SiH₂Cl₂ on clean Nb(110), not dissociated, surface concentration 0.81E14 cm-2
functional: r2SCAN+rVV10
remark: at best metastable, as a reacted form is lower in r2SCAN+rVV10
min. d(Si–Nb), adsorbate Si to surface Nb: 2.52 Å
min. d(Cl–Nb), adsorbate Cl to surface Nb: 2.76 Å
min. d(H–Nb), adsorbate H to surface Nb: 1.93 Å
largest Δd(Si-H) on adsorption: 0.178 Å
largest Δd(Si-Cl) on adsorption: 0.153 Å